| Compound | Symmetry | System | Functional | Remark | Lowest zone-center optical phonon frequency (negative if imaginary) [cm-1] |
|---|---|---|---|---|---|
| Sr2PbMnO6 | P-3m1 | - | DFT-PBEsol | not the ground state | -131.9 |
| HfO2 | Pca21 | +2.4% uniaxial strain along [100], other dimensions held | DFT-PBEsol | - | 114.5 |
| Hf3SiTa2 | #194 | - | PET-OMat-S (machine-learned potential) | - | -98.93 |
| HgSe4SiZn | #82 | - | PET-OMAD-S (machine-learned potential) | - | 47.13 |